| formula | system | functional | remark | initial-state oxygen 1s core-electron binding energy minus its mean value in the film without defects [eV] | O 1s BE shift (initial state only, same atom, defective minus pristine) [eV] |
|---|---|---|---|---|---|
| amorphous In-Ga-Zn oxide (In:Ga:Zn = 2:3:1) | O atom (bonded to 1 In, 2 Ga and 1 Zn; 3.41 Å from the defect) at interstitial H (charge +1; as a hydroxyl; nearest metals Zn at 2.5 Å, In at 2.7 Å, Zn at 2.7 Å, In at 2.8 Å and Ga at 3.1 Å) | r2SCAN | not checked against measurements; a learned potential made the glass; includes a lasting rearrangement of the glass; without the cell's charged background, about 0.2 eV higher per unit of positive charge; with the core hole its sign may differ | -0.55 | 0.08 |